DFT results

Q: What does vdW-DF2 give for ordered Sc0.2Ga0.6In0.2N in Imm2 (remark: doubtful: the cell and its end members may not have kept one structure)?
A: The formation energy referenced to the Immm phases of Sc4InN5 and Ga4InN5 is 10.61 meV atom⁻¹.